DFT results

- ZnCoRhTa in I4̄m2, neutral zinc-on-rhodium antisite, vs. pure elements, 32 atoms/cell: HSE06 hybrid DFT (remark: doubtful: it includes the strain energy of another functional's geometry) formation energy E_f 2.57 eV